Q: What does r2SCAN+rVV10 give for the band of the Si-H stretch of SiH bonded to two Ge (one mode per cell) at the reacting site after the step H* + H* → H2(g) (with both atoms from the first of two neighbouring top atoms that aren't dimerised (SiH-H and SiH-H); each site atom also has an outer H) on H-covered Ge(001)-2×1, with its top layer of Si (2.6 nm² cell) (remark: not checked against measurements; the product may have lower forms)?
A: The infrared intensity per cell for polarization perpendicular to the surface is 17 km/mol.

Task: estimate the r2SCAN+rVV10 result for the band of the rock of CH2 bonded to N and Ru (mixed with the twist of CH2 bonded to N and Ru; one mode per cell) at the reacting site after the step NMe2* → MeN=CH2* + H* (earlier: NMe2 is adsorbed alone) on bare Ru(0001) surface (cell area 1.0 nm²) (remark: not checked against measurements; the product may have lower forms).
Answer: infrared intensity per cell for polarization perpendicular to the surface 0.0 km/mol

Task: estimate the r2SCAN+rVV10 result for the band of the bend of CH bonded to two C and Ru (mixed with the C-C stretch of CH bonded to two C and Ru; the highest in wavenumber of 6 such; 2 modes per cell) at the reacting site after the step O-H* + RuCpEt(CO)2 → O-Ru(C5H5)(CO)2* + C2H6 on α-cristobalite SiO2(101) with 4.9 single silanols per nm² (1.6 nm² cell) (remark: not checked against measurements; the product may have lower forms).
Answer: infrared intensity per cell for polarization perpendicular to the surface 6.3 km/mol

Task: estimate the PBEsol result for the band of the symmetric stretch of H bonded to Mo and Si (mixed with the antisymmetric stretch of H bonded to Mo and Si; 2 modes per cell) at the reacting site after the step SiH4 → SiH3* + H* on bare Mo(110) (1.1 nm² cell) (remark: not checked against measurements; the product may have lower forms).
Answer: infrared intensity per cell for polarization perpendicular to the surface 15 km/mol

Q: What does PBEsol give for the band of the wag of NH2 bonded to Hf and Si (mixed with the twist of NH2 bonded to Hf and Si; one mode per cell) at the reacting site after the step N-H* + HfCl4 → N-HfCl3* + HCl on β-Si<sub>3</sub>N<sub>4</sub>(10-10) covered with NH<sub>2</sub> (4.5 nm⁻²) and NH (4.5 nm⁻²) (cell area 1.3 nm²) (remark: not checked against measurements; the product may have lower forms)?
A: The infrared intensity per cell for polarization perpendicular to the surface is 40 km/mol.

Task: estimate the rev-vdW-DF2 result for the band of the C-C stretch of CH3 bonded to C (mixed with the rock of CH3 bonded to C; the higher in wavenumber of 2 such; one mode per cell) at the reacting site after the step O-AlMe(OiPr)* + H2O → O-Al(OH)(OiPr)* + CH4 (earlier: AlMe2(OiPr) monomer binds at O-H and loses Me as CH4) on amorphous InGaZnO4 with 6.9 OH per nm² (1.2 nm² cell) (remark: not checked against measurements; one small patch, and a learned potential made the glass; the product may have lower forms).
Answer: infrared intensity per cell for polarization perpendicular to the surface 1.2 km/mol

Q: What does PBEsol give for the band of the rock of NH2 bonded to two Hf (3 modes per cell) at the reacting site before the step N-H* + HfCl4 → N-HfCl3* + HCl on aminated m-HfO<sub>2</sub>(001) carrying 3.8 μ2-NH<sub>2</sub> and 3.8 μ2-OH per nm² (cell area 1.1 nm²) (remark: not checked against measurements)?
A: The infrared intensity per cell for polarization perpendicular to the surface is 2.0 km/mol.

Task: estimate the r2SCAN+rVV10 result for the band of the bend of GeH bonded to three Si (2 modes per cell) at the reacting site before the step Cl* + H* → HCl(g) (at two top atoms that face each other across a trough (Ge-Cl and Ge-H)) on otherwise H-passivated (110) surface of Si (cell area 1.3 nm²) (remark: not checked against measurements).
Answer: infrared intensity per cell for polarization perpendicular to the surface 1.1 km/mol

Q: What does r2SCAN+rVV10 give for the band of the rock of CH2 bonded to C and Ir (mixed with the rock of CH3 bonded to C; one mode per cell) at the reacting site before the step ZnEt* → Zn* + Et* (earlier: ZnEt2 dissociates at its bond to Et) on bare Ir(111) (1.0 nm² cell) (remark: not checked against measurements; noisy force constants)?
A: The infrared intensity per cell for polarization perpendicular to the surface is 0.0 km/mol.

Q: What does PBEsol give for the band of the bend of OH bonded to two Al (mixed with the rock of CH3 bonded to Al; the 2nd highest in wavenumber of 3 such; 2 modes per cell) at the reacting site after the step O-SiMe3* + Al2Me6 → O-Al2Me5* + SiMe4 (earlier: SiMe3(NMe2) binds at O-H and loses NMe2 as HNMe2) on hydroxylated α-Al2O3(0001), with 15.3 bridging OH per nm² (1.4 nm² cell) (remark: not checked against measurements; the product may have lower forms; less sure, as it couples to atoms that were held)?
A: The infrared intensity per cell for polarization perpendicular to the surface is 12 km/mol.